Experiment gives Cu3N (Pm-3m) a smallest direct gap of 2.22 eV (film, deposited at N2 flow ratio 0.7, 5.0 Pa, Tauc plot). At the HSE06 hybrid DFT level, anti-ReO3 Cu3N (-3.6% [001] uniaxial strain) shows a computed min. direct gap of 1.485 eV.

At the AM05 level, ScTaCd2As2 in F222, #22 shows a density of states within about 0.2 eV of the Fermi energy of 0.761 states/eV per atom.

At the GGA-PBE level, Zr3V9Ge10 in Cm, #8 shows a net spin moment of 0.03 Bohr magnetons per atom.

At the LAK level, Mg10CdPb in P-62m, #189 shows a density of states within about 0.4 eV of the Fermi energy of 0.354 states/eV per atom.

According to MACE-MPA-0 (machine-learned potential), LiGaO2 in P63/mmc, #194 has a heat of formation of -1.91 eV/atom.

At the GGA-PBE level, Mg4AgBi2Sb3 in Pm, #6 shows a cell volume per atom of 29.3 Å³ per atom.

At the EAM (force field) level, TiCoNi2Al2 in Amm2, #38 (+0.8% [010] uniaxial strain) (remark: doubtful: it relaxed to a cell whose proportions differ from the given one's by over 8%) shows a total energy per atom referenced to zero strain of 0.182 meV per atom and a stress along the uniaxial loading direction (positive for tension) of 0.527 GPa.

According to r2SCAN meta-GGA, Ba4CoFe8O17 in C2, #5 has a maximum local spin moment of 4.100 μB.